First-principles data

## ruthenium osmium telluride (RuOsTe4) (space group #10)
r2SCAN meta-GGA results
hole effective mass mh* harmonically averaged over directions: 0.406 m_0

## Zr3NbSi4C8 (space group #6), B incorporated on the C sublattice (B_C) (site 1 of 8), sublattice concentration 1/16
r²SCAN-L results
remark: doubtful: it includes the strain energy of another functional's geometry
ΔE_sub: 0.78 eV

## Cu3AsTe4 (space group I-42m), neutral C interstitial, 32-atom cell
HSE12s results
density of states within about 0.4 eV of the Fermi energy: 0.231 states/eV per atom

## Sr-Pt-Ga compound SrPtGa3 (space group #107), (100) surface, 6.5 Å thin film
PET-OMat-S (machine-learned potential) results
surface energy per unit area: 0.74 J/m2

## yttrium carbide (YC2) (space group #69)
MS-PBEl results
density of states within about 0.4 eV of the Fermi energy: 0.258 states/eV per atom

## KMgTlSiTe4 (space group #23)
B1WC results
computed widest DOS gap near the Fermi level EF: 2.443 eV
computed electronic gap between occupied and empty levels: 2.443 eV

## BaMoO4 (space group C2/c), As substituting for Mo, 1 in 4
rMS-RPBEl results
remark: doubtful: it includes the strain energy of another functional's geometry
ΔE_sub: 5.06 eV

## potassium molybdenum arsenide (K2Mo3As3) (space group #187), Ge incorporated on the As sublattice (Ge_As) (site 1 of 2), sublattice concentration 1/12
DFT-LDA results
remark: doubtful: it includes the strain energy of another functional's geometry
ΔE_sub: 1.12 eV

## LaYAgAl (space group F-43m), (110) surface, 10.4 Å film
MS-PBEl results
density of states within about 0.2 eV of the Fermi energy: 0.903 states/eV per atom

## Co2PdPtNi5 (space group Cm)
r2SCAN meta-GGA results
atomic volume: 11.7 A^3/atom

## Ag-Cu compound Ag3Cu2 (space group #129), (101) surface, 8.4 Å thin film
r2SCAN meta-GGA results
average nearest-neighbour interatomic distance: 2.632 Å
film thickness t from the outermost nuclear positions: 8.050 Å
minimum distance between any two atoms: 2.407 Å

## KH8N3 (space group C2221), neutral K vacancy, 48-atom cell
DFT (PBEsol) results
total spin magnetic moment of the cell: 1 μB
maximum local spin moment: 0.081 μB

## barium silver arsenide (Ba8AgAs5) (space group #82), neutral Ba-site vacancy (V_Ba) (site 2 of 2), supercell of 28 atoms
LAK results
computed widest DOS gap near the Fermi level EF: 0.777 eV
computed electronic gap between occupied and empty levels: 0.777 eV

## yttrium chromium manganese oxide (Y2CrMnO6) (space group #14), neutral Y-site vacancy (V_Y), supercell of 40 atoms
HSE06 hybrid DFT results
remark: not the ground state; doubtful: the result may owe much to the strain of another method's geometry
computed widest DOS gap near the Fermi level EF: 0.663 eV
computed electronic gap between occupied and empty levels: 0.305 eV

## YSO(110) (space group #64), 7.7 Å thin film
SCAN+rVV10 results
remark: doubtful: it includes the strain energy of another functional's geometry
surface energy per unit area: 1.36 J/m2

## scandium chromium fluoride (Sc2CrF8) (space group #12), (110) surface, 5.1 Å thin film
r²SCAN+rVV10 results
total magnetic moment per atom: 0.36 Bohr magnetons per atom